gaseous LaEtCl2 (name: dichloro(ethyl)lanthanum) was studied in CCSD(T)//ωB97X-D3(BJ) (remark: not checked against measurements), where its first vertical ionization energy equals 8.63 eV, its adiabatic ionisation potential (AIP) equals 7.64 eV, its VEA equals 0.85 eV, its adiabatic electron affinity (EA_a) equals 1.05 eV and its vertical detachment energy of the anion equals 1.24 eV.
Within r2SCAN+rVV10, one Re atom on free-standing graphene with a Stone-Wales defect (as adsorbed) (remark: this method missed its lab check) is found to have a d⊥ from the sheet mid-plane of 1.24 Å.
Within r2SCAN with spin–orbit coupling, Ru2Si2Y (I4/mmm) (crystal structure from r2SCAN) is found to have an a-axis ρ₀λ figure of merit in the constant-mean-free-path approximation of 16.2 ×10⁻¹⁶ Ω m², a (ρ₀λ)_c, constant mean free path of 10.0 ×10⁻¹⁶ Ω m² and a ratio λ/⟨σ⟩ of mean free path to direction-averaged conductivity (constant λ) of 13.4 ×10⁻¹⁶ Ω m².
the gas-phase ion-pair formation e⁻ + InMe2(nPr) → InMe2⁻ + nPr⁺ (rearranged) + e⁻ was studied in r2SCAN-D4//ωB97X-D3(BJ) (remark: not checked against measurements), where its thermochemical threshold at 0 K equals 8.31 eV.
Si nitride Si-N bond cleavage by H2PO4⁻ (Si(NH2)3-N(SiH3)2 cluster, aqueous phase) (3 extra explicit H2O, [etchant] = 1 M, associative pathway) was studied in LC-ωPBE-D3(BJ)/SMD//B3LYP-D4 (remark: this method missed its lab check; the change with temperature is unreliable; probably overstates the barrier, as another protonated group would leave first; ωB97M-V's Si-N barriers are far below those from measured etch rates), where its log10 of the Eyring rate constant per bond (s⁻¹) at 80 °C and 1 M etchant equals 5.1 and its log10 of the Eyring rate constant per bond (s⁻¹) at 160 °C and 1 M etchant equals 5.6.
InGaZnO4 (R3m) with Sc on 25% of the In sites (3.1×10²¹ cm⁻³) (crystal with Ga and Zn in separate layers, periodic array of neutral dopants, at the undoped r2SCAN lattice, no spin-orbit coupling) was studied in TASK on r2SCAN geometries (remark: the same calculation in HSE06 missed its lab check), where its calculated doping-induced band gap change between the host-like band edges equals 0.294 eV.
amorphous indium gallium zinc oxide (In:Ga:Zn = 2:1:1 in atomic ratio) with interstitial oxygen (at a site where it rests at charge 0 as a peroxide ion, with O bonded to In at 2.25 Å, In at 2.30 Å, In at 2.63 Å, and O bonded to In at 2.18 Å, In at 2.29 Å, In at 2.30 Å, Fermi level at the conduction band minimum, against ½O2) was studied in DD-PBE0 (remark: a learned potential made the glass; not checked against measurements, and a related check on crystals missed; one site in one model; includes a lasting rearrangement of the glass), where its energy of formation for charge state 0 equals 1.06 eV and its energy of formation for charge state -2 equals -1.73 eV.
Within rev-vdW-DF2, the band of the Si-O stretch of O bonded to Hf and Si (the higher in wavenumber of 2 such; one mode per cell) at the reacting site after the step O-H* + O-Hf(NEtMe)3* → (O)2Hf(NEtMe)2* + HNEtMe (earlier: Hf(NEtMe)4 binds at O-H and loses NEtMe as HNEtMe) on OH-terminated amorphous SiO2 (4.1 OH nm⁻²) (supercell cross-section 1.5 nm²) (remark: such values missed their lab check in r2SCAN+rVV10; one small patch, and a learned potential made the glass; the product may have lower forms) is found to have an ω_harm of 998 cm⁻¹.
the Ia-3 phase of In2O3 with silicon incorporated at 3.12% of its indium sites (9.5×10²⁰ dopants per cm³) (charge-neutral periodic doping, site bonded to 6 oxygen atoms, cell fixed to the undoped r2SCAN lattice, dopant site symmetry -3, no spin-orbit interaction) was studied in LAK on r2SCAN geometries (remark: the same calculation in HSE06 missed its lab check; another form is close in energy, and other methods may prefer it), where its calculated energy gap change of the dopant-free host with an equal number of excess electrons in a homogeneous neutralizing background equals -0.006 eV, its blue shift of the absorption edge of the undoped host at the same electron concentration in jellium equals 1.180 eV, its optical effective mass m*_opt of the dopant-free host with as many extra electrons and a uniform neutralizing background equals 0.392 m₀ and its unscreened plasma energy ħω_p of the undoped host at the same electron density in jellium equals 1.83 eV.
Within ωB97M-V/C-PCM//B3LYP-D4, the aqueous cleavage of the Ga-N bond of [Ga(OH)3-NH2]⁻ (a cluster model of GaN in an alkali) by F⁻ (1 M etchant, 3 more waters treated explicitly, bond from the metal to the incoming group forms first) (remark: this method missed its lab check; the change with temperature is unreliable; continuum solvation is poor at so high a charge; the metal has fewer neighbors than in many solids, so may react far more easily than its film; the metal may hold too few waters; ωB97M-V's barriers on metals are below measured ones) is found to have a log10 of the Eyring rate constant per bond (s⁻¹) at 80 °C and 1 M etchant of 3.6.
The etch step (*Si)SiH3 + HF(g) → *SiH + SiH3F(g) (HF breaking the last Si-Si back bond) on Si(111), with one H on each top Si atom (1.15 nm² cell) was studied in transition-state theory on ωB97M-V//r2SCAN+rVV10 with a CCSD(T) cluster correction (remark: r2SCAN+rVV10 missed its lab check on barriers), where its log10 of the pseudo-first-order rate constant in s⁻¹ per free site, from the gas at 1 Torr and 25 °C equals -24.2, its log10 of the pseudo-first-order rate constant in s⁻¹ per free site, from the gas at 1 Torr and 250 °C equals -12.7 and its log10 of the pseudo-first-order rate constant in s⁻¹ per free site, from the gas at 1 Torr and 600 °C equals -6.5.
The reaction H* + H* → H2(g) (recombinative desorption) at neighbouring atoms of two dimers in one row (Si-H and Si-H) on hydrogen-passivated silicon (001) 2×1 surface with one Ga neighbour in the top layer, at the nearest equivalent site not bonded to the reaction site (no H bonded to Ga, surface unit cell of 2.36 nm²) was studied in HSE06-D3(BJ)//r2SCAN+rVV10 (remark: r2SCAN+rVV10 missed its lab check on barriers), where its activation energy equals 2.29 eV, its activation energy of the reverse reaction starting from the adsorbed products equals 0.05 eV and its energetic span of the reaction path, desorption included (largest rise from any state to a later one) equals 2.32 eV.